Computed values

Compound; Symmetry; Case; Functional; Volume calculated with the PBEsol functional [Å³ per atom]; Formation energy calculated with the PBEsol functional [eV/atom]
Ta6In3C4; P-6m2; compare: mixture; DFT-PBEsol; 14.57; -0.507